monoclinic NiAu2AlO6 (C2/c) by r2SCAN+U → unsigned quadrupole coupling constant (QCC) of Au 171 MHz, highest Au NQR frequency 92.2 MHz